Calculated properties

- Cs (space group Im-3m, no. 229): PBE+D3(BJ) average DOS within approximately ±0.2 eV of the Fermi level 1.281 states/eV per atom, average v_F 5.322 10⁵ m/s, G_H 0.78 GPa, Young's modulus (Voigt–Reuss–Hill average) 2.08 GPa, C11 2.53 GPa, C12 2.06 GPa; vs observed: shear modulus = 0.65 GPa (bcc, 298 K), Young's modulus = 1.7 GPa, C11 = 2.47 GPa (bcc, single crystal, 78 K), C12 = 2.06 GPa (cubic, single crystal, 78 K)
- CuCdPb2O4 (space group P4mm): r2SCAN+rVV10 average DOS within approximately ±0.2 eV of the Fermi level 0.230 states/eV per atom
- BaZrPt4 (space group F-43m): PBE (remark: doubtful) average DOS within approximately ±0.2 eV of the Fermi level 0.421 states/eV per atom
- mercury antimonide (HgSb3) (space group I4/mmm, no. 139): vdW-DF-cx (remark: doubtful) average DOS within approximately ±0.2 eV of the Fermi level 0.529 states/eV per atom